Calculated properties

r²SCAN ΔSCF gives Pd<sub>Ga</sub> in CuAu-type InGaAs<sub>2</sub> (In and Ga in alternate (001) planes (the real alloy is mostly random), charge -1, atom: As with 1 Ga at 2.42 Å, 1 Pd at 2.44 Å and 2 In at 2.63 Å, 2.4 Å from the defect) (remark: such values missed their lab check; one k-point can split like atoms by about 0.3 eV) a binding-energy shift of the As 3d photoemission peak from its position in the defect-free material of -0.40 eV, an As 3d BE shift due to initial-state effects, relative to the perfect lattice of -0.19 eV and a final-state term of the As 3d CLS (referenced to the defect-free bulk) of -0.21 eV.
HSE06 ΔSCF predicts that an As atom (bonded to 3 As at 2.47 to 2.49 Å; 0.1 Å from the defect's centre; 8.4 Å into the In0.5Ga0.5As from the interface) at a Ga vacancy (charge +1; 8.4 Å into the In0.5Ga0.5As from the interface) in a stack of As-terminated In<sub>0.5</sub>Ga<sub>0.5</sub>As(001)/Al<sub>2</sub>O<sub>3</sub> heterostructure (remark: atoms' shifts narrowly missed their lab check; one small model of the interface; the alloy is an ordered stand-in; atoms move off their sites) has an As 3d binding energy minus its average over interior sites of the In<sub>0.5</sub>Ga<sub>0.5</sub>As without the defect of 1.42 eV.
PBEsol ΔSCF on r²SCAN geometries gives C<sub>As</sub>–H<sub>i</sub> in B3 aluminium arsenide (charge 0, atom: As with 4 Al at 2.40 to 2.48 Å, 3.5 Å from the defect) (remark: such values missed their lab check; one k-point can split like atoms by about 0.3 eV) a binding-energy shift of the As 3d photoemission peak from its position in the defect-free material of 0.22 eV.
HSE06 ΔSCF on r²SCAN geometries gives As<sub>Ga</sub>–Zn<sub>Ga</sub> in cubic gallium monoarsenide (charge -1, atom: As with 3 Ga at 2.42 to 2.43 Å and 1 Zn at 2.43 Å, 2.4 Å from the defect) (remark: such values missed their lab check; one k-point can split like atoms by about 0.3 eV) a binding-energy shift of the As 3d photoemission peak from its position in the defect-free material of -0.50 eV.